Task: estimate the RPBE//rev-vdW-DF2 result for the dissociation of adsorbed H₂ into 2 adsorbed H on Si-terminated TaSi₂(101̄2) precovered with Cl at 9.2 atoms/nm² (1.53 nm² cell) (remark: the layer has a lower arrangement that the search missed; the surface itself rearranges; counts from the reactant's rearranged layer; the top may be too high, as its layer is in a higher form than the reactant's; may include a further rebuilding of the surface; the layer is metastable; getting through the layer probably has a higher barrier).
Answer: E_TS relative to the gas-phase reactant 0.69 eV

Q: What does TASK on r2SCAN geometries give for magnesium-doped GaAlAs₂ (P-4m2) containing 3.4×10²⁰ cm⁻³ of substitutional Mg_Ga (3.12% of that sublattice) (ordered alloy, periodic array of neutral dopants, at the undoped r2SCAN lattice, no spin-orbit coupling) (remark: the same calculation in HSE06 missed its lab check)?
A: The optical mass for E ∥ c in the rigid-band model of the undoped crystal at matched hole density is 0.460 m0 and the conductivity effective mass perpendicular to c for the undoped host with rigid bands at the same hole concentration is 0.466 m0.

Task: estimate the r2SCAN+rVV10 result for the band of the As-H stretch of AsH2 bonded to Si (the lower in wavenumber of 2 such; one mode per cell) at the reacting site after the step AsH3(g) → AsH2* + H* (at the two atoms of one dimer (bare Si and bare C)) on clean (2 × 1) Si(001) surface (2.4 nm² cell) (remark: the product may have lower forms).
Answer: mean length of the bonds involved in the stretch 1.526 Å and longitudinal Cartesian force constant between the bonded atoms 16.2 eV/Å²

Task: estimate the RPBE on r2SCAN+rVV10 geometries result for a shorted MIM capacitor with a wurtzite Al₀.₆₇Sc₀.₃₃N(0001) dielectric and Mo(110) electrodes (8 cation planes thick, ordered alloy with zigzag chains of the rarer cation, bcc Mo strained to fit the film, single domain, with 1/3 F added for each outermost cation at its top interface, polarized away from the top interface) (remark: not checked against measurements; an interface reacted; includes any change in the interface's reconstruction).
Answer: energy change from the stoichiometric interface (relative to F2 at 0 K, uncorrected) -2.71 eV per F added

Task: estimate the harmonic transition-state theory on r2SCAN+rVV10//rev-vdW-DF2 result for CH₃CH(CH₃)OH(ads) → CH₃CH(CH₂)OH(ads) + H(ads) on Mo(110) at a CO precoverage of 10.7 nm⁻² (1.12 nm² cell) (remark: the same calculation in rev-vdW-DF2 missed its lab check on clean surfaces' barriers; may be too fast, as any rise to the separated fragments isn't counted).
Answer: lg(k_fwd/s⁻¹) at 200 °C 3.0, lg(k_fwd/s⁻¹) at 300 °C 4.2, lg(k_fwd/s⁻¹) at 400 °C 5.0 and log10 of the reactive sticking coefficient at 300 °C, neglecting site blocking by the layer -9.6

Task: estimate the rev-vdW-DF2 result for the surface reaction Ir(CH₂CHCH₂)₃_ads → Ir(CH₂CHCH₂)₂_ads + CH₂CHCH₂_ads on Ir(111) with an O precoverage of 5.0 × 10¹⁴ atoms/cm² (1.61 nm² cell) (remark: this method missed its lab check on clean surfaces' barriers; DFT didn't follow the whole path; the clean surface's value is doubtful; it binds differently on the clean surface).
Answer: TS energy shift, covered minus clean surface, gas-referenced 0.06 eV

Q: What does r2SCAN meta-GGA give for an O atom (bonded to 1 Ga and 2 Zn; 1.52 Å from the defect) at interstitial H (charge +1; as a hydroxyl; nearest metals Ga at 2.2 Å, Ga at 2.4 Å, Zn at 2.5 Å, Zn at 2.7 Å and Zn at 2.9 Å) in amorphous Ga-Zn-O with Ga:Zn = 1:2 (remark: such values missed their lab check; a learned potential made the glass)?
A: The ¹⁷O quadrupolar coupling constant C_Q is -3.86 MHz and the η (EFG) is 0.24.

Task: estimate the HISS result for Mg on Si's site next to Si on C's site in 4H-SiC (P63mc) (on the quasi-cubic site of C and the quasi-cubic site of Si, net spin 1 μB at charge +3 and 2 μB at charge +2) (remark: it has rearranged away from the named sites; one charge is never the lowest (negative U); this method missed its lab check).
Answer: (2+/3+) triple donor level above the valence band 1.48 eV and (2+/3+) triple donor level below the conduction band 2.20 eV